Simulation summary

crystal  space group  system  theory  remark  result  experiment
AlCu9IrPt  Imm2, No. 44  -  GGA-PBEsol  doubtful: it includes the strain energy of another functional's geometry  heat of formation -0.06 eV atom⁻¹  -
rock-salt PbTe  Fm-3m  -  PBE0@PBE  -  theoretical energy band gap 1.57 eV  band gap = 0.31 eV (direct)
Hf3O8Ti  C222, No. 21  (001)-plane biaxial strain: +1%  LDA+U  -  conduction-band effective mass 0.91 m0  -
CCrNRu  R3m, No. 160  constrained to the CrMoCN lattice  GGA-PBE  -  density of states within about 0.2 eV of the Fermi energy 0.805 states/eV per atom; mean Fermi velocity ⟨vF⟩ 1.644 10⁵ m/s; spin polarization around the Fermi energy 53.38 %; maximum local spin moment 1.942 Bohr magnetons  -
SnSi3C2Ge2  Pm  +3% shear strain between [001] and [010]  GFN1-xTB (tight binding)  -  density of states within about 0.2 eV of the Fermi energy 0.258 states/eV per atom; energy difference ΔE with respect to the unstrained lattice 7.184 meV per atom; tangential stress 1.300 GPa  -
Sr2InCrO5  Ima2  -  PBE+U  -  net magnetization 0.00 μB/atom  -
GeO4Si  C2, No. 5  -  PBE0  -  theoretical energy band gap 6.67 eV  -
AuMn2Zn  P4/mmm, No. 123  under uniaxial strain of -1.5% in the [001] direction  GGA-PBE  -  mean atomic volume 15.1 A^3/atom  -
dicalcium iron hexahydride (Ca2FeH6)  Fm-3m, No. 225  constrained to the Ca2OsH6 lattice  GGA-PBE  -  bulk modulus K 41 GPa  -
CrMoO6  Amm2, No. 38  pressure: 6 GPa  GGA-PBE  doubtful  conduction-band effective mass 0.84 m0  -
In2AlGaN4  Pm  -  vdW-DF-cx  -  theoretical direct band gap 0.543 eV  -
Mo2N6NbZr3  Cm, No. 8  +1% (010) biaxial strain, out-of-plane dimension fixed  r²SCAN  -  density of states within about 0.4 eV of the Fermi energy 0.238 states/eV per atom; energy difference ΔE with respect to the unstrained lattice 4.497 meV per atom; average in-plane normal stress (+ tensile, − compressive) 6.452 GPa  -
HfO6Zr2  Immm, No. 71  -  GGA-PBE  -  GH 105.9 GPa; E_VRH 276.9 GPa; isotropic Poisson ratio (VRH) 0.307; polycrystalline longitudinal elastic wave velocity vl 7.086 km/s; vt (polycrystal) 3.737 km/s  -
MoO3  -  sheet, -0.8% biaxial strain in its plane  GGA-PBE  -  conduction band minimum below the vacuum level 6.66 eV  -
Co6Cu  R-3m  +1% biaxial strain in the (0001) plane  GGA-PBEsol  -  density of states within about 0.2 eV of the Fermi energy 0.977 states/eV per atom; spin polarization around the Fermi energy -67.61 %; maximum local spin moment 1.666 Bohr magnetons; energy difference ΔE with respect to the unstrained lattice 3.288 meV per atom; average in-plane normal stress (+ tensile, − compressive) 4.788 GPa  -
N6Sc5V  P-3m1, No. 164  -  GGA-PBE  -  density of states within about 0.4 eV of the Fermi energy 0.211 states/eV per atom  -